Calculated properties

formula	symmetry	case	functional	remark	result
bare GaAs(110)	-	Mg atom (bonded to 7 C, and to As of the surface) of intact adsorbed MgCp2, coverage 0.74 per nm²	r2SCAN+rVV10	partly dissociated, with a bond stretched by over 18%	min. Mg-C bond distance 2.34 Å; d_max(Mg–C) 2.47 Å; Mg–As(surf) bond length 2.60 Å; Δz above the uppermost heavy atom of the adsorbate-free surface 2.3 Å
Zn4SeS3	P-43m	Ru_Zn defect, an ordered alloy	HSE	-	d_NN(Ru–S) at q = +2 2.23 Å; ruthenium displacement from the lattice site in the +2 charge state 0.03 Å; d_NN(Ru–S) at q = +1 2.28 Å; ruthenium displacement from the lattice site in the +1 charge state 0.16 Å; d_NN(Ru–S) at q = 0 2.41 Å; ruthenium displacement from the lattice site in the 0 charge state 0.09 Å
amorphous In-Ga-Zn oxide (In:Ga:Zn = 2:3:1)	-	12 Zn atoms, defect-free, quenched sample 7	HSE06 on r2SCAN geometries	such values missed their lab check; a learned potential made the glass	overall mean magnitude of the ⁶⁷Zn NMR quadrupolar coupling C_Q 19.7 MHz; site-averaged magnitude of the ⁶⁷Zn NMR quadrupolar coupling C_Q (7 sites with 4 O in the first coordination shell) 18.6 MHz; site-averaged magnitude of the ⁶⁷Zn NMR quadrupolar coupling C_Q (5 sites with 5 O in the first coordination shell) 21.3 MHz
ZnF2(110) slab	-	reaction Zn(PEt3)* + 2 F* → Zn vacancy + ZnF2(PEt3)(g) at a top Zn atom (originally bonded to 5 F), 1.65 nm² cell	RPBE//r2SCAN+rVV10	not checked against measurements	desorption energy (E_des) of the etch product 1.35 eV
indium zinc oxide (amorphous, 1 In per 3 Zn)	-	Zn atom (bonded to 4 O; 3.81 Å from the defect) at an O vacancy holding one H (charge +1; as H on metal; the missing O was bonded to 1 In and 3 Zn; nearest metals In at 1.8 Å, Zn at 2.1 Å, Zn at 2.2 Å, Zn at 2.2 Å and In at 3.3 Å)	r²SCAN	such values missed their lab check; a learned potential made the glass	⁶⁷Zn C_Q -15.5 MHz; quadrupole asymmetry parameter η 0.34
9-cation-layer free-standing (010) slab of C2/m θ-Al2O3	-	indexed on a 11.8 × 2.9 × 5.6 Å cell, bare	PBEsol on r2SCAN+rVV10 geometries	not checked against measurements	surface energy (mean of both faces) 1.77 J m-2; energy relative to bulk α-corundum (R-3c) 488.5 meV per cation
hafnon (hafnium orthosilicate)	-	Sn_Hf defect, charge +1, spin 1/2, about C1 symmetry, nucleus: Hf with 8 O at 2.05 to 2.28 Å, 2.12 Å from the atom with the most spin	r2SCAN on HSE06 geometries	-	spin-up minus spin-down electron count in the atom's Voronoi cell -0.011 electrons
Nb in place of one Pt atom 4.0 Å below the Si-terminated PtSi(011) surface	-	axes b < a < c	BEEF-vdW on rescaled rev-vdW-DF2 geometries	the same calculation in rev-vdW-DF2 missed its lab check on pure metals	substitution energy of Nb for Pt relative to bulk Nb and bulk Pt 0.74 eV
the reaction NiCp2* → Ni(Cp)* + (Cp)* on Ni/Si-terminated NiSi(111) precovered with 5.2 Cl per nm²	-	1.54 nm² cell	harmonic transition-state theory on rev-vdW-DF2	this method missed its lab check on clean surfaces' barriers; the layer rearranges into a higher form than its reference, and a lower one may exist; the search may have missed a lower arrangement of the layer; DFT didn't follow the whole path; may be too fast, as any rise to the separated fragments isn't counted	log10(k_f/s⁻¹) at 200 °C -2.9; log10(k_f/s⁻¹) at 300 °C -0.2; log10(k_f/s⁻¹) at 400 °C 1.6
pristine monoclinic HfO2(-111)	-	C atom (bonded to 3 H and C; one of 2 alike) of intact adsorbed AlMe2(OiPr), coverage 0.76 per nm²	PBEsol ΔSCF on r2SCAN+rVV10 geometries	not checked against measurements	shift in carbon 1s binding energy from that of carbon bonded to 3 H and one C in gaseous dimethylaluminium isopropoxide -0.42 eV
wz-GaN:Li,Si with 12.5% Li and 25% Si as percentages of all cation sites	-	stress-free, one quasi-random Ga30Si12Li6N48 cell, lowest unconstrained path found for polarization reversal in 48 formula units	HSE06 on r2SCAN+rVV10 geometries	-	theoretical bandgap (at the transition state) 2.35 eV
Mo(PhMe)2 adsorbed on Mo(110) precovered with 9.1 O per nm²	-	1.75 nm² cell	r2SCAN+rVV10//rev-vdW-DF2	the same calculation in rev-vdW-DF2 missed its lab check on clean surfaces; includes a transfer of charge that depends on the cell, and is probably overstated	adsorption energy ΔE_ads (exothermic negative) -1.87 eV
clean InP(110)	-	reaction As4(g) → As4* (adsorption of a growth species), 1.47 nm² cell	RPBE//r2SCAN+rVV10	not checked against measurements	adsorption energy (negative = exothermic) 0.12 eV
bixbyite In2O3	Ia-3	Ga on In's site next to N on O's site, charge +1, on the In site with 6 O at 2.13 to 2.23 Å, atom: N with 1 O at 1.56 Å, 1 Ga at 1.92 Å and 2 In at 2.36 to 2.38 Å, part of the defect	HSE06 ΔSCF on r2SCAN geometries	such values missed their lab check	N 1s XPS chemical shift vs. N on the O site (q = -1) 3.07 eV
third transition structure along the aqueous pathway for NH3-facilitated Si–N scission by water in silicon nitride modeled as a SiH(OH)2-NHSiH3 cluster	-	3 further explicit waters, etchant at 1 mol/L, associative path; at this point: Si-N breaks	ωB97M-V/SMD//B3LYP-D4	-	Wiberg index of the scissile Si–N bond to the leaving group 0.21; IAO charge on the central Si atom 1.63 e; IAO-derived partial atomic charge on the N being displaced -0.97 e
bare Si0.5Ge0.5(100) in the p(2×2) buckled-dimer reconstruction	-	etch step NF3(g) → F (on 1 Si) + NF2 (on 1 Ge) (NF3 breaking its N-F bond), 1.22 nm² cell	r2SCAN+rVV10	not checked against measurements; one random arrangement of the alloy	activation barrier relative to the adsorbed reactants 0.16 eV; ΔE‡ measured from the separated reactants -0.12 eV; reverse activation energy 4.00 eV; effective activation energy E_a,eff (greatest rise from any state to any later state) 0.16 eV
(Ba, Zr) co-substituted perovskite CaTiO3 (6 Ba on Ca sites and 6 Zr on Ti sites per 8 formula units)	-	one quasi-random cell, stress-free	r2SCAN+rVV10	not checked against measurements; the perovskite cell's tilts and polarity may come from its cation order	excess energy over a mechanical mixture of 0.25 perovskite CaTiO3 and 0.75 perovskite BaZrO3 228.5 meV per formula unit
one Sn adatom at the A step of Os(0001), the step with a square microfacet	-	-	RPBE	-	step-foot site energy referenced to the terrace -1.050 eV
bare Al(111)	-	surface Al atom (bonded to 6 Al, and to C of the adsorbate; 0.6 Å above the adsorbate-free surface's top heavy atom) beside reacted GaEt3 (split into C4H10Ga (on Al) and C2H5 (on Al)), coverage 0.91 per nm²	PBEsol ΔSCF on r2SCAN+rVV10 geometries	its lab check passed, but had no case like this; other products may be lower	Al 2p3/2 core-level binding energy relative to E_F (calibrated against one experimental peak) 72.53 eV; Al 2p3/2 CLS relative to the substrate component -0.11 eV
amorphous In-Ga-Zn oxide (In:Ga:Zn = 1:2:1)	-	Ga atom (bonded to 4 O; 3.90 Å from the defect) at an O vacancy holding one H (charge +1; as H on metal; the missing O was bonded to 1 In and 2 Ga; nearest metals Ga at 1.8 Å, Ga at 2.2 Å, In at 3.3 Å, In at 3.4 Å and Ga at 3.5 Å)	HSE06 on r2SCAN geometries	such values missed their lab check; a learned potential made the glass	⁷¹Ga quadrupole coupling constant (C_Q) 16.5 MHz
W (wolfram)	Pm-3n	Fe diffusion via vacancies, on W's site, paired with a vacancy of W	r²SCAN	this method missed its lab check on differences between solutes	activation energy of diffusion with equilibrium vacancies 6.73 eV; activation energy for diffusion with a frozen-in vacancy concentration 2.96 eV
amorphous In-Ga-Zn-O (In:Ga:Zn = 1:4:1)	-	Ga atom (bonded to 4 O; to 5 O without the defect; 3.92 Å from the defect) at interstitial H (charge -1; as a hydroxyl; nearest metals Zn at 2.4 Å, Ga at 2.4 Å, Ga at 2.4 Å, Ga at 2.5 Å and Ga at 2.7 Å)	HSE06 on r2SCAN geometries	such values missed their lab check; a learned potential made the glass; metals trap two of the electrons, and in HSE06 such forms are almost never as stable as charge +1; includes a lasting rearrangement of the glass; the sign means little, as η is near 1	⁷¹Ga quadrupole coupling constant (C_Q) 22.8 MHz
amorphous In-Ga-Zn-O (In:Ga:Zn = 1:3:2)	-	Ga atom (bonded to 4 O; 1.57 Å from the defect) at an O vacancy (charge +2; the missing O was bonded to 2 Ga; nearest metals Ga at 1.6 Å, Ga at 2.7 Å, Zn at 2.8 Å, Ga at 3.1 Å and In at 3.5 Å)	r²SCAN	such values missed their lab check; a learned potential made the glass; includes a lasting rearrangement of the glass	⁷¹Ga quadrupole coupling constant (C_Q) -16.5 MHz; quadrupole asymmetry parameter η 0.38
rhombohedral InGaZnO4 (R3m) with P substituting for 11.1% of the Ga (1.4×10²¹ dopants per cm³)	-	crystal with Ga and Zn in separate layers, periodic array of neutral dopants, at the undoped r2SCAN lattice, site symmetry m, no spin-orbit coupling	TASK on r2SCAN geometries	not checked against measurements; another form is close in energy, and other methods may prefer it	dopant-induced VB edge shift (host-core reference) -0.119 eV; remaining spectral weight at the top of the valence band 94 %; VBM weight on P 0.1 %; ΔE_CBM (doped minus undoped, host cores aligned) -0.269 eV; unfolded spectral weight of the conduction band minimum 96 %; P contribution to the conduction band minimum 2.2 %
GaP (gallium(III) phosphide)	-	O_P-Zn_Ga complex, charge -1, spin 1/2, about Cs symmetry, nucleus: P with 4 Ga at 2.36 to 2.37 Å, 6.0 Å from the atom with the most spin, mean of 2 alike	HSE	this charge is never the stable one; the isotropic part lacks core polarization	isotropic ³¹P hyperfine coupling constant 67.8 MHz; ³¹P anisotropic hyperfine coupling constant b (A∥ = a + 2b) 5.07 MHz
TiSi2 (titanium disilicide)	Fddd	Bi diffusion via vacancies, on Si's site, paired with a vacancy of Si, axes a < b < c	r²SCAN	not checked against measurements	solute–vacancy binding enthalpy at 0 K (positive when the pair is bound) 0.77 eV
bare GaN(10-10) surface	-	Si atom (in H7NSi3; bonded to 3 H and N) of reacted trisilylamine (split into H7NSi3 (on N) and 2 × H (on Ga)), coverage 1.01 per nm²	PBEsol ΔSCF on r2SCAN+rVV10 geometries	not checked against measurements; other products may be lower	ΔE_B(Si 2p3/2) relative to gaseous SiH3(NSi2H6) (reference Si bound to 3 H and N) -0.58 eV
shorted metal-ferroelectric-metal structure of Pca2_1 Hf0.5Zr0.5O2(001) with Zr(0001) as top and bottom electrodes	-	8 cation planes thick, ordered alloy, hcp Zr strained to fit the film, abrupt single-domain model, polarization counted from cubic fluorite, polarized from bottom to top, with one O moved from the film's outermost layer into the electrode at the bottom interface, one per 79 Å², neutral cell, planes counted from the interface that the polarization points away from	r2SCAN+rVV10	not checked against measurements; the electrode is strained by up to 6.6%; an electrode reconstructed	shift of the local bands in cation layer 1 caused by the defect, measured from the Fermi energy 0.09 eV; shift of the local bands in cation layer 2 caused by the defect, measured from the Fermi energy 0.04 eV; shift of the local bands in cation layer 3 caused by the defect, measured from the Fermi energy 0.03 eV; shift of the local bands in cation layer 4 caused by the defect, measured from the Fermi energy 0.03 eV; shift of the local bands in cation layer 5 caused by the defect, measured from the Fermi energy 0.02 eV; shift of the local bands in cation layer 6 caused by the defect, measured from the Fermi energy 0.01 eV
HI* dissociation step to H* + I* on Al3Sc(111), Al/Sc termination, 6.0 I per nm² precoverage	-	1.16 nm² cell	RPBE//rev-vdW-DF2	-	barrier height from the adsorbed reactant to the transition state 0.66 eV; reverse E_a relative to isolated adsorbed products 1.18 eV; energy of the activated complex relative to the reactant in the gas phase 0.70 eV
aqueous [Ti(C6H5O3)(OH)(H2O)3]²⁺	-	octahedral, singlet, ligand bound by 1 carbonyl O and 1 phenolic O; ligand, in any protonation state: maltolate	ωB97M-V/SMD//B3LYP-D4 with 12 explicit outer waters	-	net IAO charge on the outer-sphere waters 0.65 e
aniline adsorbed on fluorinated anatase TiO2(001), with 4.7 terminal F per nm²	-	coverage 0.78 per nm², intact	r2SCAN+rVV10	the real surface's reconstruction is left out	substrate deformation energy E_def,sub 0.75 eV; adsorbate contribution to the deformation energy 0.04 eV; interaction energy of the strained adsorbate and surface in the distortion/interaction analysis -2.22 eV; E_ads,nl (nonlocal dispersion part of the adsorption energy) -0.41 eV
amorphous-phase CaMgSi2O6	-	reaction Ca-O + H2 → Ca-H + H-O of one molecule with one Ca-O bond, at one 2.24 Å bond picked for a low transition state, with the attacked Ca bonded to 5 O, and the leaving O to 1 Si, 1 Mg and 1 Ca at angles of 99° and 107° to the bond	r2SCAN on r2SCAN+rVV10 geometries	barely checked against measurements; a learned potential made the glass; other bonds change too; probably about 0.2 eV too low, to judge by coupled cluster on molecules; the search is unsure in glasses with a metal; the attacked bond doesn't fully break	E(TS) − E(free molecule) − E(empty glass) 1.26 eV; activation energy E_a from the lowest-energy pre-reaction state at the bond 1.13 eV